Simulation summary

ZrRb₂ClBr₅ in No. 107 by DFT-r2SCAN → E_f -2.04 eV per atom
Cr₇Ge in No. 200 by DFT-PBEsol → E_f -0.01 eV per atom
B₄Al₃Sb₄As₃ in No. 160 by DFT (LDA) (remark: doubtful: it includes the strain energy of another functional's geometry) → E_f 0.18 eV per atom
Co₃VTe₄ in No. 215 by DFT-HSE06 → E_f 0.19 eV per atom
Al₂In₂NAs₃ in No. 8 by r²SCAN+D3(BJ)+SOC → E_f -0.35 eV per atom
Cd4SnGeO8 in C2/m by DFT-PBEsol → E_f -1.35 eV per atom
Ag₃AsS₂Te₂ in No. 5 by MACE-MPA-0 (machine-learned potential) → E_f -0.05 eV per atom
HfYN₂ in No. 166 by PET-OMat-S (machine-learned potential) → E_f -1.86 eV per atom
BiHgAgF₆ in No. 143 by DFT-r2SCAN → E_f -1.97 eV per atom
ZnHgSe₂ in No. 31 by DFT-r2SCAN → E_f -0.54 eV per atom
Ti3In5 in Pmmm by DFT-PBEsol → E_f -0.16 eV per atom
Zn₄Hg₂TeSSe₄ in No. 5 by DFT-HSE06 → E_f -0.64 eV per atom
Al₆Zn₄AgMg in No. 12 by PET-OMAD-S (machine-learned potential) → E_f 0.02 eV per atom
Zr3IrAu2Zn3 in P-62m by DFT (LDA) → E_f -0.55 eV per atom
PtBaO₃ in No. 63 by r²SCAN+D3(BJ)-ATM → E_f -1.64 eV per atom
NbAgCu4 in F-43m by optB88-vdW → E_f 0.09 eV per atom
Cd₄S₂SeTe in No. 38 by DFT-r2SCAN → E_f -0.72 eV per atom
Ag₂HgSiS₄ in No. 121 by DFT (LDA) (remark: doubtful: it includes the strain energy of another functional's geometry) → E_f -0.39 eV per atom
YMg₂Si₂ in No. 123 by DFT-r2SCAN → E_f -0.43 eV per atom
VPt5 in Cmmm by DFT-HSE06 → E_f -0.50 eV per atom
VZr₃C₂N₂ in No. 187 by r²SCAN-L → E_f -1.21 eV per atom
Sn₅S₄Se in No. 166 by DFT (LDA) → E_f -0.46 eV per atom
PbCaRb₂O₄ in No. 10 by DFT-PBEsol → E_f -1.69 eV per atom
Hf₃CuN₄ in No. 221 by PET-OMAD-S (machine-learned potential) → E_f -1.44 eV per atom
TaNb2C3 in P-62c by DFT (LDA) (remark: doubtful: it includes the strain energy of another functional's geometry) → E_f -0.13 eV per atom
In2Ga2P2SbAs in P2 by r²SCAN+rVV10 → E_f -0.30 eV per atom
SnHgAs₂ in No. 122 by mBEEF → E_f -0.07 eV per atom
Sc4HfZrN4 in C2/m by DFT-PBEsol → E_f -1.65 eV per atom
Sc5SbAs4 in Immm by DFT-r2SCAN → E_f -1.50 eV per atom
Al₂MgB₆ in No. 191 by DFT-PBEsol → E_f -0.13 eV per atom
CsLiSeO4 in F-43m by DFT-PBEsol → E_f -1.48 eV per atom
Ga₃In₃As₄Sb₂ in No. 156 by DFT (LDA) (remark: doubtful: it includes the strain energy of another functional's geometry) → E_f -0.15 eV per atom